Nb2PtCu [I4/mmm, tetragonal] by r2SCAN → near-Fermi-level density of states (DOS, window half-width ≈ 0.2 eV) 0.634 states/eV per atom, avg. Fermi velocity vF 5.744 10⁵ m/s, direction-averaged Drude plasma frequency 6.480 eV, unscreened plasma energy in the basal plane 6.837 eV, ωp ∥ c 5.700 eV, bulk resistivity × MFP, directional mean 8.105 10⁻¹⁶ Ω m²
Hf8Pd [I4/mmm], at 3 GPa by PBEsol → near-Fermi-level density of states (DOS, window half-width ≈ 0.2 eV) 1.334 states/eV per atom
YNi2In4 [I4/mmm, tetragonal] by HSE06 → near-Fermi-level density of states (DOS, window half-width ≈ 0.2 eV) 0.389 states/eV per atom
SrLi2PtPb [I4mm, tetragonal] by r2SCAN+SOC → near-Fermi-level density of states (DOS, window half-width ≈ 0.2 eV) 0.393 states/eV per atom
V2NSb [P63/mmc, hexagonal] by PBEsol → near-Fermi-level density of states (DOS, window half-width ≈ 0.2 eV) 1.125 states/eV per atom, modulus of rigidity (Hill average) 30.73 GPa, Young's modulus (Voigt–Reuss–Hill average) 86.28 GPa, elastic stiffness c11 198.1 GPa, elastic stiffness c12 149.7 GPa, elastic stiffness c13 93.70 GPa
Ti4PdInC2 [P-6m2], on the lattice of Ti4CuInC2 by HSE06 → near-Fermi-level density of states (DOS, window half-width ≈ 0.2 eV) 0.523 states/eV per atom
TiFeNiAl [F-43m, cubic] by HSE06 (remark: doubtful) → near-Fermi-level density of states (DOS, window half-width ≈ 0.2 eV) 0.205 states/eV per atom, spin polarization near the Fermi level 94.12 %, largest local magnetic moment (spin contribution) 1.627 μ_B
Sc2Ni2Ge [Immm], +2% biaxial strain in the (010) plane by LDA → near-Fermi-level density of states (DOS, window half-width ≈ 0.2 eV) 0.690 states/eV per atom, energy difference ΔE with respect to the unstrained lattice 8.512 meV per atom, avg. in-plane stress (+ = tension) 4.572 GPa
ZrTiZn2Cu2In2 [P-4m2, tetragonal] by HSE03+SOC → near-Fermi-level density of states (DOS, window half-width ≈ 0.2 eV) 0.412 states/eV per atom
Hf2Pd3Ag [P4mm, tetragonal], uniaxial strain ∥ [001]: +0.5% by MS2 → near-Fermi-level density of states (DOS, window half-width ≈ 0.2 eV) 0.377 states/eV per atom
ZrAlGa2 [P4/mmm, tetragonal] by PBEsol+SOC → near-Fermi-level density of states (DOS, window half-width ≈ 0.2 eV) 0.455 states/eV per atom, avg. Fermi velocity vF 7.026 10⁵ m/s
Ti4ZnInN2 [P-6m2], -3% uniaxial strain along [1-100], other dimensions held by LAK → near-Fermi-level density of states (DOS, window half-width ≈ 0.2 eV) 0.439 states/eV per atom